Simulation summary

HfO2 in the tetragonal P42/nmc phase with 6.25% cerium substitution on the cation sublattice, on a (111) polar-phase template at +2% epitaxial strain, in its own energetically favored orientation, one Hf30Ce2O64 quasirandom configuration by PBEsol (remark: the same calculation in r2SCAN+rVV10 missed its lab check; the tetragonal cell is distorted, and is tetragonal only on average) => average clamped static dielectric constant 26.9, strain-clamped static relative permittivity normal to the film, c axis at about 55° to the normal 25.7, lowest principal static κ at fixed strain 20.4, second-largest principal static permittivity at constant strain 29.2, highest principal static relative permittivity at constant strain 31.2